Rb3TaS2Se2 (Fmm2, orthorhombic), neutral Rb vacancy (V_Rb) (next to 4 S and 2 Se), 32-atom cell | DFT-PBEsol (remark: doubtful) | M_tot per cell 0.160 μB | maximum spin magnetic moment on a single atom 0.028 μB
strontium aluminum niobate (Fm-3m, cubic), Pt replacing Nb (Pt_Nb), 1 in 4 | WC | M_tot per cell 1 μB | maximum spin magnetic moment on a single atom 0.285 μB